Compound, System, Method, Remark, Electronic contribution to the mean static polarizability [Å^3]
gaseous Ge(SiMe3)Cl3, name: trichloro(trimethylsilyl)germane, ωB97M-V without VV10//ωB97X-D3(BJ), not checked against measurements, 20.5
gaseous RhCp(CO)(PF3), name: carbonyl(cyclopentadienyl)(trifluorophosphine)rhodium, ωB97M-V without VV10//ωB97X-D3(BJ), not checked against measurements, 18.5
gaseous Mo(O)H2, name: dihydridooxomolybdenum, ωB97M-V without VV10//ωB97X-D3(BJ), not checked against measurements, 7.28
gaseous MoH(CO)3, name: tricarbonylhydridomolybdenum, ωB97M-V without VV10//ωB97X-D3(BJ), not checked against measurements, 14.0
gaseous GaH(OH2), name: aquahydridogallium, ωB97M-V without VV10//ωB97X-D3(BJ), not checked against measurements, 7.79
gaseous CFClI, name: chlorofluoroiodomethyl radical, ωB97M-V without VV10//ωB97X-D3(BJ), not checked against measurements, 9.46
gaseous MnCl(CO)3, name: tricarbonylchloromanganese, ωB97M-V without VV10//ωB97X-D3(BJ), not checked against measurements, 13.1
gaseous Ga(OH)2, name: dihydroxogallium, ωB97M-V without VV10//ωB97X-D3(BJ), not checked against measurements, 6.44
gaseous BH2Br, name: bromoborane, ωB97M-V without VV10//ωB97X-D3(BJ), not checked against measurements, 5.54
gaseous SrCl, name: strontium monochloride, ωB97M-V without VV10//ωB97X-D3(BJ), not checked against measurements, 24.1
gaseous MoOS, name: oxosulfidomolybdenum, ωB97M-V without VV10//ωB97X-D3(BJ), not checked against measurements, 10.6
gaseous TaCl(NH2), name: amidochlorotantalum, ωB97M-V without VV10//ωB97X-D3(BJ), not checked against measurements; a ground state's spin is unsure; spin-contaminated, 12.2